First-principles data

With RPBE on r2SCAN geometries, we obtain for Bi solute in titanium in P63/mmc (remark: the same calculation in r2SCAN missed its lab check on differences between solutes) an equilibrium activation energy of diffusion by vacancies, from its most stable site of 2.37 eV.

With r2SCAN, we obtain for dissolved Ir in Ta in Im-3m (remark: this method missed its lab check on differences between solutes) an equilibrium activation energy of diffusion by vacancies, from its most stable site of 5.02 eV.